bare W(110), bis(ethylbenzene)molybdenum adsorbed on a full inhibitor layer of butanal (bound by butanal → C4H7O* + ½ H2; 4.0 per nm²), 1.48 nm² cell / transition-state theory on rev-vdW-DF2//r2SCAN+rVV10 (remark: not checked against measurements; with estimated vibrations) / log10 of the rate coefficient for molecular desorption in s⁻¹ at 150 °C 11.8
amorphous Si₄₀C₄₄H₆₀ (SiC:H, [H] = 42 at.%), one NH3 molecule, single-cell bottleneck, center-to-nearest-atom distance 1.47 Å in the pristine glass, closest gas–glass approach 1.69 Å between H and H / rev-vdW-DF2 on r2SCAN+rVV10 geometries (remark: not checked against measurements; the glass is a bond-switching model; a lower path may be missing) / bottleneck energy of the easiest permeation path through the glass, relative to the permeant in vacuum 1.01 eV / E_TS − E_min for diffusion (TS: highest point of the easiest path through the glass, min: lowest-energy site) 1.24 eV
freestanding ZrO₂ membrane with (011) faces and 8 cation layers, derived from the monoclinic P21/c polymorph, H₂O coverage of 1 per 38 Å² on each side / r2SCAN+rVV10 (remark: not checked against measurements) / effective CN in cation plane 1, numbered from the surface inward and averaged over both faces 5.8 / effective CN in cation plane 2, numbered from the surface inward and averaged over both faces 6.6 / effective CN in cation plane 3, numbered from the surface inward and averaged over both faces 6.8 / effective CN in cation plane 4, numbered from the surface inward and averaged over both faces 6.7
formation of solid MoSi₂ from MoO₂Br₂(g) and 5 SiH₂Cl₂(g) with release of SiBr₂(g), 2 SiO(g) and 10 HCl(g) / CCSD(T) with measured sublimation enthalpies and rev-vdW-DF2's formation energy of the solid / heat of reaction at 298 K (ΔH) 7.87 eV
gas-phase ion-pair formation e⁻ + SiCpMe → SiCp⁺ + CH3⁻ + e⁻ / ωB97M-V//ωB97X-D3(BJ) (remark: not checked against measurements) / thermochemical reaction threshold ΔE(0 K) 7.74 eV
gaseous BCl2(SMe)⁺, doublet, cation of: dichloro(methanethiolato)borane / ωB97X-D3(BJ) / Hirshfeld charge on B 0.18 e / partial charge per Cl atom (Hirshfeld) 0.08 e / Hirshfeld charge on the methanethiolato ligand 0.65 e / B Hirshfeld spin population 0.02 / spin population (Hirshfeld) of each chlorine atom 0.03 / Hirshfeld spin population on the methanethiolato ligand 0.91
Al₇GaN₈ [Cm, No. 8], W atom occupying an Al lattice site, ordered-alloy cell, site 4b, N coordination number 4, mean interatomic distance to these N atoms 1.89 Å / r2SCAN with HSE06 band edges (remark: such peaks were too low in GaN) / E_em (radiative e⁻ capture, initial charge +2) 2.24 eV
the reaction SiHI3* → SiHI2* + I* on Cu(111) / rev-vdW-DF2 (remark: it probably has a faster way to split; a reactant or product has no intact minimum) / d_TS(Si-I), breaking bond 2.72 Å / magnitude of the TS imaginary frequency with the slab atoms held fixed 104 1/cm / net Bader charge on the adsorbate in the activated complex -0.14 e / zero-point vibrational energy correction to the forward reaction barrier -0.03 eV
amorphous InGaZnO4, O atom (bonded to 2 In and 2 Zn; 3.42 Å from the defect) at an O vacancy (charge 0; the missing O was bonded to 2 In and 1 Ga; nearest metals Ga at 1.7 Å, In at 1.9 Å, In at 2.7 Å, In at 3.5 Å and In at 3.6 Å) / r2SCAN (remark: such values missed their lab check; a learned potential made the glass) / NQCC C_Q for ¹⁷O -3.31 MHz / asymmetry parameter η of the electric field gradient tensor 0.29
clean W(110) compared with amorphous Al₂O₃ with an OH density of 7.2 nm⁻², initial uptake of tetrakis(dimethylamido)hafnium after the inhibitor (dimethylamino)trimethylsilane (100 Pa; a full layer wherever it stays), precursor pressure at the surface 10 Pa / transition-state theory on optB88-vdW//r2SCAN+rVV10 (no better than guessing on published processes) (remark: r2SCAN+rVV10 missed its lab check on sticking probabilities; first steps on ideal surfaces, not a film's selectivity; one patch of a glass that a learned potential made; the slab has a lower form; this approach missed its lab check on selectivity; uptake on W(110) may be too high) / log10 of the uptake selectivity for W(110) over Al₂O₃ (ratio of rates) at 150 °C 9.5
wurtzite CoO(0001) with 5.7 bridging OH per nm² (a model of cobalt's native oxide), reaction MoO2Cl2 → MoO2Cl* + Cl*, 1.40 nm² cell, gas at 10 Pa / transition-state theory on r2SCAN+rVV10 (remark: this method missed its lab check on sticking probabilities; other bonds change too) / log10 of the back-reaction rate constant in s⁻¹ at 250 °C 6.4
aqueous cleavage of the Si-Si bond of Si(BH3⁻)(SiH3)(OH)-SiH3 (a cluster model of silicon with boron) by water, pure water, 3 explicit water molecules added, direct reaction, no adduct formed / LC-ωPBE-D3(BJ)/SMD//B3LYP-D4 (remark: this method missed its lab check) / reactant-complex free energy at 25 °C, referenced to the free reactants 16.6 kJ/mol / Gibbs free energy of the first transition state (Si-O bond formation and Si-Si bond cleavage) relative to the separated reactants at 25 °C 126.5 kJ/mol / ΔG of the intermediate vs. separated reactants (bond broken, new group bound to the center, 25 °C) 106.4 kJ/mol / relative free energy of the product complex (PC) at 25 °C, with the sum of the isolated reactants set to zero -69.2 kJ/mol
bare Pt(111) slab, MoCl5 adsorbed, 10 Pa gas pressure, 1.07 nm² cell / transition-state theory on optB88-vdW//r2SCAN+rVV10 (remark: not checked against measurements; includes a change of the surface's moments; its electronic state is in doubt) / log₁₀ of the equilibrium fractional surface coverage of the undissociated molecule at 250 °C, reactions excluded 0.0
gas-phase reaction Ba(NEtMe)2 → BaH(NEtMe) + MeN=CHMe / CCSD(T)//PBE0-D3(BJ) (remark: not checked against measurements; the saddle lies below the separated products) / single-step enthalpy barrier at 298 K 89.3 kJ/mol
amorphous In-Ga oxide (In:Ga = 1:1), In atom (neighbours O at 2.05, 2.11, 2.24 and 2.26 Å; nearest metal Ga at 2.93 Å; 1.87 Å from the defect) with the most spin in its sphere at an O vacancy (charge +1; the missing O was bonded to 3 In and 1 Ga; nearest metals In at 1.9 Å, In at 2.1 Å, Ga at 2.4 Å, In at 2.6 Å and In at 3.8 Å) / LAK on r2SCAN geometries (remark: not checked against measurements; a learned potential made the glass; the isotropic part lacks core polarization; this form is never the stable one in HSE06) / ¹¹⁵In hyperfine tensor average (A_xx + A_yy + A_zz)/3 3180 MHz / A_min(¹¹⁵In) (hyperfine principal value of smallest magnitude) 3082 MHz / ¹¹⁵In hyperfine interaction along the principal axis of second-strongest coupling 3086 MHz / ¹¹⁵In hyperfine coupling tensor principal component (largest in magnitude) 3374 MHz
rhodium aluminide [Pm3̄m, No. 221], freestanding NW (wire axis ∥ [100], D = 1.84 nm), 60-atom Al₃₀Rh₃₀ repeat unit / PBEsol on rescaled r2SCAN geometries (remark: not checked against measurements) / energy per atom relative to the bulk crystal at 0 K 0.430 eV atom⁻¹ / excess energy normalized by the nominal surface area at 0 K 2.41 J m-2
polar orthorhombic (Pca21) Hf0.5Zr0.5O2 with Y on 12.5% of the cation sites and compensating vacancies on 3.12% of the O sites, stress-free, one quasi-random Hf14Zr14Y4O62 cell, single domain, axis 1 the long one and 3 along the polarization as counted from fluorite / r2SCAN (remark: not checked against measurements) / C44 74 GPa / C55 58 GPa / C66 97 GPa
aqueous cleavage of the Si-N bond of SiF3-NHSiH3 (a cluster model of silicon nitride) by NH2OH (by its O), associative pathway, 3 additional explicit waters, etchant concentration 1 mol/L / ωB97M-V/C-PCM//B3LYP-D4 (remark: this method missed its lab check; in ωB97M-V/SMD it lies below a neighboring minimum, so is no barrier from that side) / Gibbs free energy of TS5 (H transfer) relative to the separated reactants at 25 °C -10.8 kJ/mol
the aqueous cleavage of the Si-C bond of Si(CH2SiH3)2(OH)-CH2SiH3 (a cluster model of SiC or SiCO) by acid hydrolysis with H3O⁺, 3 further explicit waters, etchant at 1 mol/L, dissociative path / ωB97M-V/C-PCM//B3LYP-D4 (remark: this method missed its lab check; probably too high, as the hydronium must stay beside the bond) / reactant-complex free energy at 25 °C, referenced to the free reactants 27.7 kJ/mol / Gibbs free energy change from the isolated reactants to the first transition state, which involves hydrogen transfer, at 25 °C 154.0 kJ/mol / free energy of INT1 (bond still intact) relative to isolated reactants at 25 °C 129.5 kJ/mol / ΔG of IM2 relative to isolated reactants at 25 °C (bond broken, vacated site empty) 121.6 kJ/mol / Gibbs energy of the third intermediate relative to the separated reactants (with the bond broken and nothing in its place, 25 °C) 113.0 kJ/mol / relative free energy of the product complex (PC) at 25 °C, with the sum of the isolated reactants set to zero -49.4 kJ/mol
pair of neutral Ca and Os atoms in vacuum, lowest electronic state found, relative to the separated-atom limit / scalar-relativistic CCSD(T) (remark: not checked against measurements; lacks spin-orbit coupling, which matters here; less sure, as one determinant describes the pair poorly) / E_int at R = 2 Å 0.488 eV
reaction 8/3 IrAl(s) + Ir(acac)(CO)2(g) → 4/3 Al2O3(s) + 11/3 Ir(s) + 21/4 C(s) + 7/4 CH4(g), acac: acetylacetonate / optB88-vdW//rev-vdW-DF2 (remark: this method missed its lab check, putting depositions too far uphill) / ΔE_elec of reaction -11.88 eV / free energy change of the reaction at 200 °C, 1 bar of each gas -11.52 eV / free energy change of the reaction at 300 °C, 1 bar of each gas -11.43 eV / free energy change of the reaction at 400 °C, 1 bar of each gas -11.33 eV
low-cristobalite SiO₂(101) surface with 4.9 F per 100 Å², etch step (*O)3SiF + FNO(g) → (*O)2SiF2 + *ONO (FNO breaking the Si-O back bond), computational cell spanning 1.63 nm² in the surface plane / RPBE//r2SCAN+rVV10 (remark: r2SCAN+rVV10 missed its lab check on barriers; a lower path may exist) / activation energy E_a with respect to the adsorbed reactant state 1.04 eV / saddle-point energy relative to the separated-reactant asymptote 1.12 eV / back-reaction barrier 0.03 eV / overall activation barrier ΔE‡ (largest uphill difference between any state and a subsequent one) 1.12 eV
Ru(0001), with a quarter layer of O in hcp hollows (2×2), intact adsorbed SiH(NMe2)3, coverage 0.99 per nm² / r2SCAN on r2SCAN+rVV10 geometries (remark: at best metastable, as a reacted form is lower) / Φ (with adsorbate) 3.44 eV
adsorbed aluminum cluster of 3 atoms on clean GaN(101̄0), most stable three-dimensional or standing geometry / r2SCAN+rVV10 / min. d(Al–Al), intracluster 2.62 Å / distance to the nearest surface N atom 1.90 Å / Q_Bader of the cluster 1.79 e / sum of the Hirshfeld spin moments of the cluster atoms 0.6 μB / binding energy of the cluster to the surface, relative to the free cluster in the same frozen geometry (positive if bound) 5.27 eV
H atom transfer from adsorbed CH₃C(CH₂)NCHC to the Si-terminated CoSi₂(111) surface, leaving CH₃C(CH)NCHC* / harmonic transition-state theory on rev-vdW-DF2 (remark: this method missed its lab check on barriers) / log10(k_f/s⁻¹) at 200 °C 11.7 / log10(k_f/s⁻¹) at 300 °C 11.9 / log10(k_f/s⁻¹) at 400 °C 12.1 / log10(k_rev/s⁻¹) at 300 °C, per site at unit coverages 7.6
NH₂/NH-terminated β-Si₃N₄(0001) with 6.0 NH₂ nm⁻² and 6.0 NH nm⁻², Si atom (in Cl2Si; bonded to 2 Cl, and to N of the surface) of the adsorbed product of the step N-SiCl3* + H → N-SiCl2* + HCl (earlier: SiCl4 binds at N-H and loses Cl as HCl), coverage = 0.67/nm2 / r2SCAN on r2SCAN+rVV10 geometries (remark: the product may have lower forms) / initial-state Bader charge of Si (no core hole) 2.19 e / local spin magnetic moment on Si in the ground state 0.27 μB
aqueous cleavage of the Ti-N bond of Ti(NH2)3-NHTi(NH2)3 (a cluster model of a nitrogen-rich nitride of Ti) by water, model with 3 extra explicit waters, bond hydrolysis in pure water / ωB97M-V/SMD//B3LYP-D4 (remark: this method missed its lab check; includes the metal's uptake of water; the metal may hold too few waters; forms with a further bridge, which can be much lower, were left out) / electronic energy of the reactant complex relative to the isolated reactants -429.9 kJ/mol / electronic energy of the Ti–N bond-breaking TS with respect to the isolated reactants -396.8 kJ/mol / electronic energy of the post-reaction complex with respect to the separated reactants -470.5 kJ/mol
Ti3Al [P63/mmc] / RPBE//rev-vdW-DF2 (remark: not checked against measurements) / Δ_fG at T = 200 °C within the harmonic approximation -0.254 eV atom⁻¹ / Δ_fG at T = 300 °C within the harmonic approximation -0.249 eV atom⁻¹ / Δ_fG at T = 400 °C within the harmonic approximation -0.245 eV atom⁻¹
amorphous HfO₂ with 6.7 OH/nm², reaction O-H* + Hf(MeCp)2Me(OMe) → O-Hf(MeCp)2Me* + MeOH (Hf(MeCp)2Me(OMe) = methoxo(methyl)bis(methylcyclopentadienyl)hafnium) at a full inhibitor layer of aniline (bound by aniline + OH* → C6H6N* + H2O; 4.2 per nm²), 10 Pa gas pressure, 1.19 nm² cell / transition-state theory on r2SCAN+rVV10 (remark: not checked against measurements; a surface atom is drawn up, over an unknown barrier; from a constrained structure, not a true saddle; one patch of a glass that a learned potential made; the final products' energy is unknown; with estimated vibrations) / common logarithm of the net per-site reaction rate in s⁻¹ at 150 °C, competition from other reactions ignored -40.3 / common logarithm of the net per-site reaction rate in s⁻¹ at 250 °C, competition from other reactions ignored -33.4 / common logarithm of the net per-site reaction rate in s⁻¹ at 350 °C, competition from other reactions ignored -28.7
wurtzite GaN doped with Mg on 12.5% of cation sites and charge-compensated by vacancies on 4.17% of the N sites, fully relaxed Ga₄₂Mg₆N₄₆ supercell, one special quasi-random structure / HSE06 on r2SCAN+rVV10 geometries (remark: this method missed its lab check) / computed band gap (counting any defect levels) 1.4 eV
otherwise H-covered Si(001)-2×1 with rebonded SB steps, reaction SiH4(g) → SiH3* + H* (dissociative adsorption) at two neighbouring rebonded atoms at a step's foot (bare Si and bare Si), 4.73 nm² cell / rev-vdW-DF2//r2SCAN+rVV10 (remark: not checked against measurements) / adsorption energy of the reactant before it reacts (negative values mean binding) -0.23 eV / product energy referenced to the separated reactants -2.47 eV
hydroxyl-terminated α-Al₂O₃(0001), 15.3 bridging OH per nm², reaction O-H* + RuCp2 → O-Ru(C5H5)* + CpH (first ligand exchange), cell cross-section 1.37 nm² parallel to the surface / HSE06-D3(BJ)//r2SCAN+rVV10 (remark: r2SCAN+rVV10 missed its lab check on barriers; a lower path may exist) / energy barrier measured from the adsorbed state 3.77 eV / ΔE_TS with reactants at infinite separation as reference 2.84 eV / reverse barrier from the adsorbed products 0.21 eV